Computed values

Pd2Ni2GeSi3 (Pm)
functional: r2SCAN
remark: doubtful: it includes the strain energy of another functional's geometry
ΔH_f: -0.39 eV atom⁻¹

intermetallic MnFeCo6 (P4/mmm)
functional: PBEsol
ΔH_f: 0.05 eV atom⁻¹

MnP-type palladium monosilicide (Pnma)
functional: r2SCAN+rVV10
remark: doubtful: it includes the strain energy of another functional's geometry
ΔH_f: -0.52 eV atom⁻¹
experiment: formation enthalpy -57.7 kJ/mol (298 K)

Pt3SSe5 (P3m1)
functional: PET-OMAD-S (machine-learned potential)
remark: doubtful: it includes the strain energy of another functional's geometry
ΔH_f: -0.40 eV atom⁻¹

SnWTe8 (P422)
functional: r2SCAN
remark: doubtful: it includes the strain energy of another functional's geometry
ΔH_f: 0.09 eV atom⁻¹

In6AlPAs6 (Cm)
functional: PBE+D3(BJ)
remark: doubtful: it includes the strain energy of another functional's geometry
ΔH_f: -0.22 eV atom⁻¹

hafnium titanium vanadium nitride HfTi3V2N6 (Pmm2)
functional: rSCAN
remark: doubtful: it includes the strain energy of another functional's geometry
ΔH_f: -1.72 eV atom⁻¹

Ti3Nb2C2N3 (Imm2)
functional: PBEsol
ΔH_f: -1.34 eV atom⁻¹